Simulation summary

Calculations on monoclinic In2NaCsBr4 [#10] with MACE-MPA-0 (machine-learned potential) yield a bulk modulus of 14 GPa. With r²SCAN, we obtain for tetragonal InAu4Ni [#123] a lowest optical phonon at the zone centre (negative if imaginary) of 37.66 cm⁻¹. Calculations on Mn4HgSeTe4 [I-4] with HSE06 (remark: not the ground state) yield an energy of formation of -0.7 eV per atom. With rev-vdW-DF2, we obtain for 2H-MoTe2 [P63/mmc] (-1% biaxial strain in the (0001) plane) a calculated band gap of 0.7 eV. In the lab, unstrained MoTe2 (P63/mmc) shows a band gap of 1.0 eV (indirect, bulk). Calculations on tetragonal MoRb2Cl4Br2 [#139] with r²SCAN yield a lattice constant a of 7.139 Å, a lattice constant c of 10.68 Å, a density of 3.468 g/cm³ and a mean distance to the nearest neighbour of 2.687 Å. With r²SCAN, we obtain for tetragonal RuHfSc4 [#123] a density of states within about 0.2 eV of the Fermi level of 0.922 states/eV per atom, a Drude plasma energy (mean over directions) of 2.714 eV, a Drude plasma energy (in the basal plane) of 3.080 eV, a Drude plasma energy (along c) of 1.768 eV, a resistivity times mean free path, ρλ (mean over directions) of 18.62 10⁻¹⁶ Ω m² and a resistivity times mean free path, ρλ (in the basal plane) of 14.79 10⁻¹⁶ Ω m². With GGA-PBEsol, we obtain for orthorhombic Cu2SiS2Se [#44] an energy of formation of -0.4 eV per atom. Calculations on cubic NiScLiSi [#216] ((001) plane strained biaxially by +1.2%) with rev-vdW-DF2 yield an energy relative to the unstrained cell of 2.293 meV/atom and a mean in-plane stress, positive in tension of 2.379 GPa.